When a Se-on-Si antisite defect (SeSi) in La4Si2O7Se3 (I41/amd) is calculated with r2SCAN with HSE06 band edges, the E_ZPL (hole capture, initial charge -4) is 1.79 eV, the Franck–Condon shift for hole capture at charge -4 is 0.85 eV, the emission peak energy for radiative hole capture in charge state -4 is 0.94 eV and the FWHM at 300 K of the luminescence from hole capture by a centre of charge -4 is 0.51 eV.